DFT results

[HSE06 on r2SCAN geometries] amorphous InGaZnO4 quenched at 3 K/ps, O atom (bonded to 3 In and 1 Ga; 3.82 Å from the defect) at interstitial H (charge +1; as a hydroxyl; nearest metals Zn at 2.5 Å, Zn at 2.6 Å, In at 2.7 Å, Zn at 2.9 Å and Zn at 3.0 Å) (remark: such values missed their lab check; a learned potential made the glass; the sign means little, as η is near 1): quadrupole coupling C_Q of ¹⁷O = -2.35 MHz
[transition-state theory on r2SCAN+rVV10] amorphous SiO2 surface bearing 4.1 OH groups per nm², reaction O-H* + MoO2Cl2 → O-MoO2Cl* + HCl at a full inhibitor layer of trimethoxy(propyl)silane (bound by Si(nPr)(OMe)3 + H* → SiC5H13O2* + CH4O; 2.8 per nm²), less one molecule per cell,, 1.45 nm² slab cell, gas phase at 10 Pa (remark: not checked against measurements; one patch of a glass that a learned potential made; the slab has a lower form; with estimated vibrations): log10 of the rate constant of desorption of the gaseous product in s⁻¹ (400 °C) = 12.6, log10 of the reaction probability per collision (400 °C) = -4.6